According to LDA, a neutral Ga vacancy in AgGa2 (space group P4/mmm) (24-atom cell) has a mean density of states in a window of roughly ±0.4 eV centred on E$_F$ of 0.356 states/eV per atom.

At the PBEsol level, magnesium on the silver site (MgAg) (site 1 of 2) in Ag$_2$O (disilver oxide) (space group Cmme, #67) (under +1.6% of biaxial strain in the (110) plane, 1 in 16) shows a ⟨d$_{NN}$⟩ (dopant site, 2-fold coordination) of 1.883 Å and a per-atom volume change ΔV/V$_0$ of -3.724 %.